Compound	Functional	Remark	Result
Nb substituting for W in an isolated 2H-WS2 monolayer biaxially stretched by 4%	r²SCAN+rVV10	not checked against measurements	E_f(q=0), references bcc Nb and bcc W -1.34 eV
W_N in free-standing monolayer h-BN	rev-vdW-DF2	depends on the cell's size; a lower bound, as the guest's own compounds aren't counted; not checked against measurements	neutral defect formation energy (B-rich, W from bcc W) 8.80 eV; neutral defect formation energy (N-rich, W from bcc W) 11.35 eV
Hf on Mo's site in free-standing monolayer 2H-MoTe2	r²SCAN+rVV10	not checked against measurements	neutral-state formation energy with hcp hafnium and body-centred cubic molybdenum as the reference phases -0.77 eV
Pt substituting for Se in free-standing monolayer 1T-PtSe2	r²SCAN+rVV10	depends on the cell's size; not checked against measurements	formation energy when neutral (from fcc Pt and solid Se) 2.00 eV; formation energy in charge state 0 with the chemical potentials at the Pt-rich limit 1.47 eV; formation energy in charge state 0 with the chemical potentials at the Se-rich limit 3.07 eV
Pd_Se in free-standing monolayer 2H-MoSe2	HSE06	a hybrid suits the metal reservoir poorly; a lower bound, as the guest's own compounds aren't counted; not checked against measurements	neutral defect formation energy (Mo-rich, Pd from fcc Pd) 1.13 eV; neutral defect formation energy (Se-rich, Pd from fcc Pd) 2.29 eV
a vacancy of W in free-standing monolayer WSe2 (2H) under 2% biaxial compression	r²SCAN+rVV10	not checked against measurements	neutral defect formation energy referenced to bcc W 5.59 eV; formation energy in charge state 0 with the chemical potentials at the W-rich limit 5.59 eV; formation energy in charge state 0 with the chemical potentials at the Se-rich limit 4.01 eV
an adatom of O on the S face on free-standing monolayer MoSSe (Janus 2H)	r²SCAN+rVV10	not checked against measurements	E_f(q = 0), O2 gas reference -0.57 eV
O_S in the top S plane paired with the nearest-site O_S in the bottom plane of free-standing ML 2H-MoS2	rev-vdW-DF2	not checked against measurements	formation energy of the neutral defect, referenced to O2 gas and α-S -2.85 eV
Y substituting for Hf in free-standing monolayer 1T-HfS2	HSE06	depends on the cell's size; a lower bound, as the guest's own compounds aren't counted; not checked against measurements	zero-charge defect formation energy, hafnium-rich growth conditions, bulk hcp Y as reference phase 0.91 eV; zero-charge defect formation energy, sulfur-rich growth conditions, bulk hcp Y as reference phase -4.41 eV
B on Sn's site in free-standing monolayer 1T-SnS2	HSE06	a lower bound, as the guest's own compounds aren't counted; not checked against measurements	neutral defect formation energy under Sn-rich conditions, with μ_B referenced to α-B 2.25 eV; neutral defect formation energy under S-rich conditions, with μ_B referenced to α-B 0.90 eV
C_S in free-standing puckered monolayer SnS	r²SCAN+rVV10	not checked against measurements	formation energy when neutral (from graphite and α-S) 4.67 eV
F on O's site in free-standing monolayer SnO	HSE06	not checked against measurements	formation energy when neutral (from F2 gas and O2 gas) 0.29 eV
Cl substituting for S in free-standing monolayer GaS	r²SCAN+rVV10	a lower bound, as the guest's own compounds aren't counted; not checked against measurements	defect formation energy in the neutral charge state, Ga-rich limit, Cl2 gas as the Cl reservoir -0.30 eV; defect formation energy in the neutral charge state, S-rich limit, Cl2 gas as the Cl reservoir 1.16 eV
Te substituting for Se in free-standing monolayer 1T-HfSe2	HSE06	a lower bound, as the guest's own compounds aren't counted; not checked against measurements	uncharged-defect formation energy (Hf-rich, μ_Te from solid Te) -1.47 eV; uncharged-defect formation energy (Se-rich, μ_Te from solid Te) 0.85 eV